DFT results

Calculations on tetragonal La2Cr2CSi2 in I4/mmm (under 4 GPa) with r²SCAN yield a density of states within about 0.2 eV of the Fermi energy of 0.730 states/eV per atom. Calculations on tetragonal PtPd4Zn5 in P4/mmm with MN15-L yield a density of states within about 0.2 eV of the Fermi energy of 0.301 states/eV per atom. With r²SCAN, we obtain for tetragonal Ca3Ag2Ga in P4/mmm a density of states within about 0.2 eV of the Fermi energy of 0.569 states/eV per atom, a VRH shear modulus G of 17.87 GPa, a VRH-averaged elastic modulus E of 46.78 GPa, a second-order elastic constant C13 of 31.86 GPa, a second-order elastic constant C44 of 28.08 GPa and a Poisson's ratio νH in the Hill approximation of 0.309. With r2SCAN+D3(BJ), we obtain for trigonal Ti2TaS2Se4 in P3m1 (constrained to the Ti2VS2Se4 lattice) a density of states within about 0.2 eV of the Fermi energy of 0.320 states/eV per atom. With GGA-PBEsol, we obtain for monoclinic BaSrPt2Zn3 in Cm (constrained to the BaSrPt2Al3 lattice) a density of states within about 0.2 eV of the Fermi energy of 0.507 states/eV per atom. Calculations on monoclinic VSCl in C2/m with r2SCAN+D3(BJ) (remark: doubtful: the average over energy may be far from the value at the Fermi level itself, and can even change the other way) yield a density of states within about 0.2 eV of the Fermi energy of 0.543 states/eV per atom. Calculations on alpha-Ti in P63/mmc (+6.75% shear strain between [0001] and [11-20]) with HSE (remark: doubtful: the average over energy may be far from the value at the Fermi level itself, and can even change the other way) yield a density of states within about 0.2 eV of the Fermi energy of 0.573 states/eV per atom. Calculations on rhombohedral Hf6NO in R-3 (under 6 GPa) with HSE yield a density of states within about 0.2 eV of the Fermi energy of 0.295 states/eV per atom.